First-principles data

a Ge dangling bond (backed by two Si and one Ge) with added Cl near the interface of SiO2 on relaxed Si0.5Ge0.5(001), 1.4 Å into the Si0.5Ge0.5 from interface 1 by r²SCAN (remark: one site in one model; shallow levels aren't counted; a lower structure may be missing) => lowest-energy charge state over the entire Si<sub>0.5</sub>Ge<sub>0.5</sub> bandgap 0.00 e